According to Boltzmann equation in r²SCAN+U, YCuO2 [P63/mmc] has a relative contribution of phonon coherences to the lattice thermal conductivity at room temperature (BTE, r2SCAN+U) of 2.78 %, a ratio of κph along the most conductive direction to that along the least conductive (300 K, Boltzmann equation, r²SCAN+U) of 1.60, a smallest principal value of the lattice thermal conductivity tensor at room temperature from the Boltzmann transport equation with r²SCAN+U of 17.48 W m⁻¹ K⁻¹, a mean fractional linewidth ⟨Γ/ω⟩ at room temperature from the r2SCAN+U phonon Boltzmann equation of 1.56 % and an average κ_lat (r2SCAN+U, 300 K) of 21.0 W m⁻¹ K⁻¹. At the r2SCAN level, the (100) orthorhombic YOsBeB surface [Pna2_1] shows a surface energy γ of 2.31 J m⁻². At the r2SCAN level, tetragonal PdAg3H [P4/mmm] shows a heat of formation of -0.04 eV atom⁻¹. According to Boltzmann equation in r²SCAN+rVV10, orthorhombic LiGa6Si [Cmce] (temperature: 300) has a mean relative spectral width of the phonon modes at room temperature from Boltzmann transport theory at the r²SCAN level of 9.74 %. At the r2SCAN level, CeCmO4 [P4/mmm] shows a maximum local moment m_max of 5.79 μ_B, a magnetic polarization J of 0.00 T and a ferromagnetic stabilization energy relative to the lowest competing magnetic order of -14 meV per magnetic atom. According to r²SCAN+rVV10, the (100) surface of GaSbS4 [I-4] has a surface energy γ of 0.44 J m⁻². According to HSE06, orthorhombic SrGaP [Pnma] has a calculated minimum vertical gap between the valence and conduction bands of 0.94 eV. At the r²SCAN, for the best-conducting or the mean polarisation level, orthorhombic Tb3PS2 [Immm] shows a lowest plasmon energy (best-conducting or mean polarization) of 2.19 eV.